First-principles data

According to the study of a defect (r2SCAN, against HSE06's band edges), interstitial P in Ga2SnO4 [No. 40] has a ΔHf of the defect at EF = E_VBM + Eg/2 in its most favorable growth limit of 4.04 eV and an interstitial formation energy at mid-gap (elemental reference) of 2.30 eV.
According to the study of a defect (r2SCAN+rVV10, against HSE06's band edges), interstitial C in ReTe2 [No. 2] has a ΔHf of the defect at EF = E_VBM + Eg/2 in its most favorable growth limit of 3.18 eV and an interstitial formation energy at mid-gap (elemental reference) of 2.87 eV.
At the the study of a defect (r2SCAN+rVV10, against HSE06's band edges) level, interstitial Cu in BiInTe3 [No. 11] shows a ΔHf of the defect at EF = E_VBM + Eg/2 in its most favorable growth limit of 0.62 eV and an interstitial formation energy at mid-gap (elemental reference) of 0.36 eV.
According to the study of a defect (r2SCAN+rVV10, against HSE06's band edges), interstitial H in Nb3SBr7 [P3m1] has a ΔHf of the defect at EF = E_VBM + Eg/2 in its most favorable growth limit of 1.44 eV.
At the the study of a defect (r2SCAN, against HSE06's band edges, with one trapped carrier's self-interaction removed) level, Pd at the Ga position in beta-Ga2Se3 [No. 9] shows a ΔHf of the defect at EF = E_VBM + Eg/2 in its most favorable growth limit of 1.40 eV and a mid-gap defect formation energy minimised over sites and allowed chemical potentials of 1.40 eV.
According to the study of a defect (r2SCAN, against HSE06's band edges), interstitial N in wurtzite ZnS [P63mc] has a ΔHf of the defect at EF = E_VBM + Eg/2 in its most favorable growth limit of 4.50 eV and an interstitial formation energy at mid-gap (elemental reference) of 3.47 eV.
At the the study of a defect (r2SCAN+rVV10, against HSE06's band edges, with one trapped carrier's self-interaction removed) level, Cu on Cd's site in HgCd2S3 [Cc] shows a ΔHf of the defect at EF = E_VBM + Eg/2 in its most favorable growth limit of 0.44 eV.
At the the study of a defect (r2SCAN+rVV10, against HSE06's band edges, with one trapped carrier's self-interaction removed) level, As at the Se position in Mg5Te4Se [No. 156] shows a ΔHf of the defect at EF = E_VBM + Eg/2 in its most favorable growth limit of 0.52 eV.
At the the study of a defect (r2SCAN+rVV10, against HSE06's band edges) level, interstitial Cd in In7AlSb8 [No. 216] shows a ΔHf of the defect at EF = E_VBM + Eg/2 in its most favorable growth limit of 1.36 eV and an interstitial formation energy at mid-gap (elemental reference) of 1.36 eV.
At the the study of a defect (r2SCAN, against HSE06's band edges) level, N on O's site in Ag6GeO4(SO4) [I41/amd] shows a ΔHf of the defect at EF = E_VBM + Eg/2 in its most favorable growth limit of 3.93 eV and a mid-gap defect formation energy minimised over sites and allowed chemical potentials of 3.93 eV.
According to the study of a defect (r2SCAN, against HSE06's band edges), interstitial Pd in In3GaO6 [Ia-3] has a ΔHf of the defect at EF = E_VBM + Eg/2 in its most favorable growth limit of 2.25 eV and an interstitial formation energy at mid-gap (elemental reference) of 2.25 eV.
At the the study of a defect (r2SCAN+rVV10, against HSE06's band edges) level, interstitial Br in HgGaSbTe [No. 160] shows a ΔHf of the defect at EF = E_VBM + Eg/2 in its most favorable growth limit of 1.88 eV and an interstitial formation energy at mid-gap (elemental reference) of 0.57 eV.
According to the study of a defect (r2SCAN, against HSE06's band edges, with one trapped carrier's self-interaction removed), Ti at the Al position in rhombohedral BiAlO3 has a ΔHf of the defect at EF = E_VBM + Eg/2 in its most favorable growth limit of 0.06 eV.
According to the study of a defect (r2SCAN, against HSE06's band edges), interstitial Ni in Cu2In2SeS3 [C2] has a ΔHf of the defect at EF = E_VBM + Eg/2 in its most favorable growth limit of 1.39 eV and an interstitial formation energy at mid-gap (elemental reference) of 1.32 eV.
According to the study of a defect (r2SCAN, against HSE06's band edges), P at the Si position in sinoite (Si2ON2) has a ΔHf of the defect at EF = E_VBM + Eg/2 in its most favorable growth limit of 1.27 eV.
At the the study of a defect (r2SCAN, against HSE06's band edges) level, interstitial Cl in MgHgSi2As4 [I-4] shows a ΔHf of the defect at EF = E_VBM + Eg/2 in its most favorable growth limit of 3.27 eV and an interstitial formation energy at mid-gap (elemental reference) of 0.69 eV.